{"formula": "fluorinated wurtzite ZnO(0001), with 5.6 bridging F per nm²", "case": "etch step *ZnF2 + *O + HF(g) + H2O(g) → *ZnF2-F + *O-H + H2O(g) (HF splitting its H-F bond over ZnF2 and O, with H2O as the proton's relay), lateral cell area of 1.08 nm²", "xc": "HSE06-D3(BJ)//r2SCAN+rVV10", "remark": "not checked against measurements; the polar slab has an unscreened field", "co-adsorption energy of both molecules before reaction (negative if bound) [eV]": -2.03, "reaction energy (from the separated reactants to the separated products, at the best site found) [eV]": -0.83}
{"formula": "alpha-cristobalite SiO₂ (101) surface, single silanol coverage 4.9 /nm²", "case": "reaction O-MoCl4* + H2O + H2O → O-MoCl3(OH)* + HCl + H2O (co-reactant's ligand exchange; following O-H* + MoCl5 → O-MoCl4* + HCl; the grafted Mo is bonded to one O of the surface), 1.63 nm² slab cell", "xc": "HSE06-D3(BJ)//r2SCAN+rVV10 with a ωB97M-V cluster correction", "remark": "not checked against measurements", "co-adsorption energy of both molecules before reaction (negative if bound) [eV]": -1.41, "reaction energy (from the separated reactants to the separated products) [eV]": 0.06, "reaction energy (from the separated reactants to the adsorbed products, before desorption) [eV]": -0.75, "desorption energy of both gaseous products [eV]": 0.81}
{"formula": "hydrogen-terminated silicon (111) with one Si-H bond per top-layer atom", "case": "etch step (*Si)GeHF2 + HF(g) + H2O(g) → *SiH + GeHF3(g) + H2O(g) (HF breaking the last Ge-Si back bond, with H2O as the proton's relay), periodic slab with a lateral area of 1.15 nm²", "xc": "HSE06-D3(BJ)//r2SCAN+rVV10", "remark": "not checked against measurements", "co-adsorption energy of both molecules before reaction (negative if bound) [eV]": -0.82, "reaction energy (from the separated reactants to the separated products) [eV]": 0.12, "reaction energy (from the separated reactants to the adsorbed products, before desorption) [eV]": -0.27, "desorption energy of both gaseous products [eV]": 0.39}
{"formula": "hydrogen-terminated 4H-SiC(0001) with one Si-H bond per top-layer Si atom", "case": "etch step (*C)3SiH + H2O(g) + H2O(g) → (*C)3Si(OH) + H2(g) + H2O(g) (H2O replacing H, with a second H2O as the proton's relay), periodic slab with a lateral area of 0.98 nm²", "xc": "HSE06-D3(BJ)//r2SCAN+rVV10", "remark": "not checked against measurements; on the hexagonally stacked one of this polytype's two terraces", "co-adsorption energy of both molecules before reaction (negative if bound) [eV]": -0.47, "reaction energy (from the separated reactants to the separated products) [eV]": -0.81, "reaction energy (from the separated reactants to the adsorbed products, before desorption) [eV]": -1.14, "desorption energy of both gaseous products [eV]": 0.33}
{"formula": "chlorinated (110) face of rutile-phase TiO₂ carrying 2.6 terminally bound and 2.6 bridge-bonded chlorine atoms per nm²", "case": "etch step *TiCl2 + *O + HF(g) + HF(g) → *TiCl2-F + *O-H + HF(g) (HF splitting its H-F bond over TiCl2 and O, with a second HF as the proton's relay), site with four Ti–O bonds (1.83, 1.84, 1.96, 2.01 Å) and two Ti–Cl bonds (2.47, 2.50 Å) on one Ti in the starting structure, 1.15 nm² per cell", "xc": "rev-vdW-DF2//r2SCAN+rVV10", "remark": "not checked against measurements; includes the strain of a crowded layer; sensitive to the slab's thickness", "co-adsorption energy of both molecules before reaction (negative if bound) [eV]": -1.58}
{"formula": "β-Si₃N₄(0001) with 6.0 × 10¹⁴ NH₂/cm² and 6.0 × 10¹⁴ NH/cm²", "case": "etch step (*N)2(*NH)Ge(NH2) + HF(g) + H2O(g) → (*N)2(*NH)GeF + H2O(g) + NH3(g) (HF replacing NH2, with H2O as the proton's relay; Ge in place of the reacting Si atom), periodic slab with a lateral area of 1.50 nm²", "xc": "rev-vdW-DF2//r2SCAN+rVV10", "remark": "not checked against measurements", "co-adsorption energy of both molecules before reaction (negative if bound) [eV]": -1.28, "reaction energy (from the separated reactants to the separated products) [eV]": -0.59, "reaction energy (from the separated reactants to the adsorbed products, before desorption) [eV]": -1.27, "desorption energy of both gaseous products [eV]": 0.69}
{"formula": "hydrogen-terminated germanium (111) with one Ge-H bond per top-layer atom", "case": "etch step (*Ge)3GeH + H2O(g) + NH3(g) → (*Ge)3Ge(OH) + H2(g) + NH3(g) (H2O replacing H, with NH3 as the proton's relay), periodic slab with a lateral area of 1.25 nm²", "xc": "HSE06-D3(BJ)//r2SCAN+rVV10 with a CCSD(T) cluster correction", "remark": "not checked against measurements", "co-adsorption energy of both molecules before reaction (negative if bound) [eV]": -0.49, "reaction energy (from the separated reactants to the separated products) [eV]": 0.06, "reaction energy (from the separated reactants to the adsorbed products, before desorption) [eV]": -0.22, "desorption energy of both gaseous products [eV]": 0.28}
{"formula": "amorphous HfO₂ slab with an areal density of 6.7 OH per nm²", "case": "etch step *Hf + *OH + HCl(g) + H2O(g) → *Hf-Cl + H2O(g) + H2O(g) (HCl turning OH into H2O, with H2O as the proton's relay), lateral cell area of 1.19 nm²", "xc": "HSE06-D3(BJ)//r2SCAN+rVV10", "remark": "not checked against measurements; one patch of a glass that a learned potential made", "co-adsorption energy of both molecules before reaction (negative if bound) [eV]": -1.17, "reaction energy (from the separated reactants to the separated products) [eV]": -0.70, "reaction energy (from the separated reactants to the separated products, at the best site found) [eV]": -0.80, "reaction energy (from the separated reactants to the adsorbed products, before desorption) [eV]": -1.86, "desorption energy of both gaseous products [eV]": 1.17}
{"formula": "Si₀.₅Ge₀.₅(100)-(2×1):H (one H per dimer atom)", "case": "etch step (*Si)Si(OH)3 + H2O(g) + H2O(g) → *SiH + H2O(g) + Si(OH)4(g) (H2O breaking the last Si-Si back bond, with a second H2O as the proton's relay; once the site has reacted with 2 H2O), cleaving the 2.36 Å bond of the Si initially bound to O (1.63, 1.64, 1.65 Å) and a second Si (2.36 Å), 1.22 nm² slab cell", "xc": "HSE06-D3(BJ)//r2SCAN+rVV10", "remark": "not checked against measurements; one random arrangement of the alloy", "co-adsorption energy of both molecules before reaction (negative if bound) [eV]": -0.95}
{"formula": "fluorinated bixbyite In₂O₃(111), F areal density 10.1 × 10¹⁴ cm⁻²", "case": "etch step *InF4 + *O + HF(g) + HF(g) → *InF4-F + *O-H + HF(g) (HF splitting its H-F bond over InF4 and O, with a second HF as the proton's relay), lateral cell area of 1.78 nm²", "xc": "HSE06-D3(BJ)//r2SCAN+rVV10", "remark": "not checked against measurements; other bonds change too; the surface has many forms, and lower ones may exist", "co-adsorption energy of both molecules before reaction (negative if bound) [eV]": -1.87}
{"formula": "(10-10)-oriented GaN with one Ga–OH bond per surface Ga and one N–H bond per surface N", "case": "etch step *Ga + *OH + HF(g) + H2O(g) → *Ga-F + H2O(g) + H2O(g) (HF turning OH into H2O, with H2O as the proton's relay), periodic slab with a lateral area of 0.99 nm²", "xc": "r2SCAN+rVV10", "remark": "not checked against measurements", "co-adsorption energy of both molecules before reaction (negative if bound) [eV]": -1.38, "reaction energy (from the separated reactants to the separated products) [eV]": -0.25, "reaction energy (from the separated reactants to the separated products, at the best site found) [eV]": -0.25, "reaction energy (from the separated reactants to the adsorbed products, before desorption) [eV]": -1.46, "desorption energy of both gaseous products [eV]": 1.21}
{"formula": "amorphous InGaZnO₄ slab with an areal density of 6.9 OH per nm²", "case": "etch step *In + *OH + HF(g) + NH3(g) → *In-F + H2O(g) + NH3(g) (HF turning OH into H2O, with NH3 as the proton's relay, with its F going to In), lateral cell area of 1.16 nm²", "xc": "ωB97M-V//r2SCAN+rVV10", "remark": "not checked against measurements; one patch of a glass that a learned potential made; the surface is metastable, as it has a lower form", "co-adsorption energy of both molecules before reaction (negative if bound) [eV]": -1.36, "reaction energy (from the separated reactants to the separated products, at the best site found) [eV]": -0.45, "reaction energy (from the separated reactants to the adsorbed products, before desorption) [eV]": -1.69}
{"formula": "fluorinated rutile SnO2(110), with 4.7 terminal F and 4.7 bridging F per nm²", "case": "etch step *SnF + *O + HF(g) + HF(g) → *SnF-F + *O-H + HF(g) (HF splitting its H-F bond over SnF and O, with a second HF as the proton's relay), 1.29 nm² cell", "xc": "r2SCAN+rVV10", "remark": "not checked against measurements; sensitive to the slab's thickness", "co-adsorption energy of both molecules before reaction (negative if bound) [eV]": -0.99}